Calculations on a neutral vacancy on the sodium sublattice in sodium chromate (I-42m, no. 121) (relative to the pure elements, supercell of 28 atoms) with r²SCAN yield an E_f of 5.36 eV.
With PBEsol, we obtain for Ba2Au (Fd-3m) an average volume per atom of 47.4 Å³ per atom.
Calculations on a germanium-for-copper substitution (site 2 of 2) in famatinite-type Cu3AsSe4 (1 out of 12) with PBEsol yield an energy of substitution of 0.69 eV.
Calculations on InAl3O6 (C2/m, no. 12) with PBEsol yield an electron band mass of 0.33 m_0.